r²SCAN+rVV10 shifted to the HSE06 gap run on hexagonal Sr2CuAgSb2 (P-6m2) finished: calculated offset of the absorption onset above the band gap = 1.08 eV, E_onset (direct absorption, α = 10/μm) = 2.04 eV, direct optical absorption coefficient α at λ = 589 nm = 12 per μm, limiting efficiency of a 0.5-micrometre-thick solar cell based on the direct absorption spectrum = 4.6 %
r²SCAN shifted to the HSE06 gap run on rhombohedral AuCrS2 (R3m) finished: calculated offset of the absorption onset above the band gap = 0.50 eV, E_onset (direct absorption, α = 10/μm) = 2.36 eV, direct optical absorption coefficient α at λ = 589 nm = 0.00 per μm, limiting efficiency of a 0.5-micrometre-thick solar cell based on the direct absorption spectrum = 12.9 %
r²SCAN+U shifted to the HSE06 gap run on monoclinic CoSn3(PO4)4 (Pm) finished: calculated offset of the absorption onset above the band gap = 0.82 eV, E_onset (direct absorption, α = 10/μm) = 3.14 eV, direct optical absorption coefficient α at λ = 589 nm = 0.00 per μm, limiting efficiency of a 0.5-micrometre-thick solar cell based on the direct absorption spectrum = 3.9 %
r²SCAN+U shifted to the HSE06 gap run on monoclinic Mn2O3 (manganese(III) oxide) (C2/c) finished: calculated offset of the absorption onset above the band gap = 0.09 eV, E_onset (direct absorption, α = 10/μm) = 2.86 eV, direct optical absorption coefficient α at λ = 589 nm = 0.00 per μm, limiting efficiency of a 0.5-micrometre-thick solar cell based on the direct absorption spectrum = 10.6 %
r²SCAN+rVV10 shifted to the HSE06 gap run on rhombohedral HgCd4S5 (R3m) finished: calculated offset of the absorption onset above the band gap = 0.03 eV, E_onset (direct absorption, α = 10/μm) = 2.99 eV, direct optical absorption coefficient α at λ = 589 nm = 6.7 per μm, limiting efficiency of a 0.5-micrometre-thick solar cell based on the direct absorption spectrum = 29.9 %
r²SCAN+rVV10 shifted to the HSE06 gap run on hexagonal Ba3Sr2As3 (P63/mcm) finished: calculated offset of the absorption onset above the band gap = 0.51 eV, E_onset (direct absorption, α = 10/μm) = 1.90 eV, direct optical absorption coefficient α at λ = 589 nm = 11 per μm, limiting efficiency of a 0.5-micrometre-thick solar cell based on the direct absorption spectrum = 12.2 %
r²SCAN+U+rVV10 shifted to the HSE06 gap run on orthorhombic Ti2IBrCl2 (Pmn21) finished: calculated offset of the absorption onset above the band gap = 0.13 eV, E_onset (direct absorption, α = 10/μm) = 2.82 eV, direct optical absorption coefficient α at λ = 589 nm = 0.00 per μm, limiting efficiency of a 0.5-micrometre-thick solar cell based on the direct absorption spectrum = 6.9 %
r²SCAN shifted to the HSE06 gap run on CdTcO4 (C2/c) finished: calculated offset of the absorption onset above the band gap = 0.36 eV, E_onset (direct absorption, α = 10/μm) = 2.41 eV, direct optical absorption coefficient α at λ = 589 nm = 4.8 per μm, limiting efficiency of a 0.5-micrometre-thick solar cell based on the direct absorption spectrum = 17.6 %
r²SCAN+rVV10 shifted to the HSE06 gap run on orthorhombic Tl2AgBr3Cl (Amm2) finished: calculated offset of the absorption onset above the band gap = 0.14 eV, E_onset (direct absorption, α = 10/μm) = 0.98 eV, direct optical absorption coefficient α at λ = 589 nm = 6.4 per μm, limiting efficiency of a 0.5-micrometre-thick solar cell based on the direct absorption spectrum = 23.9 %
r²SCAN+rVV10 shifted to the HSE06 gap run on Ba6BiAs2P (P21/c) finished: calculated offset of the absorption onset above the band gap = 0.27 eV, E_onset (direct absorption, α = 10/μm) = 1.92 eV, direct optical absorption coefficient α at λ = 589 nm = 16 per μm, limiting efficiency of a 0.5-micrometre-thick solar cell based on the direct absorption spectrum = 25.2 %
r²SCAN shifted to the HSE06 gap run on orthorhombic Sr2CuUS5 (Cmc21) finished: calculated offset of the absorption onset above the band gap = 0.15 eV, E_onset (direct absorption, α = 10/μm) = 2.48 eV, direct optical absorption coefficient α at λ = 589 nm = 7.4 per μm, limiting efficiency of a 0.5-micrometre-thick solar cell based on the direct absorption spectrum = 27.0 %
r²SCAN+rVV10 shifted to the HSE06 gap run on Tl3IBr2 (Immm) finished: calculated offset of the absorption onset above the band gap = 0.10 eV, E_onset (direct absorption, α = 10/μm) = 3.56 eV, direct optical absorption coefficient α at λ = 589 nm = 0.00 per μm, limiting efficiency of a 0.5-micrometre-thick solar cell based on the direct absorption spectrum = 9.0 %